Formula  Symmetry  Theory  Mean density of states in a window of roughly ±0.2 eV centred on EF [states/eV per atom]
WCS  C2/m  r²SCAN+rVV10  0.388